DFT results

cobalt nickel silicide (CoNiSi<sub>4</sub>) [No. 166]
functional: MS2
remark: doubtful: it includes the strain energy of another functional's geometry
formation enthalpy: -0.27 eV per atom

ZrHfS<sub>2</sub>TeSe [No. 6], m/n superlattice, m = 1, n = 1
functional: PBEsol
remark: doubtful: it includes the strain energy of another functional's geometry
formation enthalpy: -1.39 eV per atom

NbZrCaBaO<sub>6</sub> [No. 38], m/n superlattice, m = 2, n = 2
functional: MACE-MPA-0 (machine-learned potential)
formation enthalpy: -3.09 eV per atom

cadmium magnesium zinc selenide (CdMgZn<sub>2</sub>Se<sub>4</sub>) [No. 156]
functional: revPBE
formation enthalpy: -0.80 eV per atom

Pb2Cd2Se2TeS [Pc], 2 + 2 superlattice
functional: LDA
formation enthalpy: -0.45 eV per atom

Cu<sub>2</sub>OS [No. 115]
functional: PBEsol
formation enthalpy: -0.36 eV per atom

GaAlSbAs [Pm], 1 + 1 superlattice
functional: PET-OMAD-S (machine-learned potential)
formation enthalpy: -0.22 eV per atom

indium manganese oxide (InMnO<sub>3</sub>) [No. 194]
functional: r²SCAN
remark: not the ground state; doubtful: it includes the strain energy of another functional's geometry
formation enthalpy: -1.98 eV per atom

AlInNSb [No. 156]
functional: SevenNet-0 (machine-learned potential)
formation enthalpy: -0.01 eV per atom

SnGeSe4 [P-3m1], 1 + 1 superlattice
functional: PBE+D3(BJ)
formation enthalpy: -0.24 eV per atom

RhNiCu intermetallic [No. 156]
functional: PBEsol
formation enthalpy: 0.07 eV per atom

barium strontium platinum phosphide (BaSrPt<sub>2</sub>P<sub>2</sub>) [No. 164]
functional: PBEsol
formation enthalpy: -1.07 eV per atom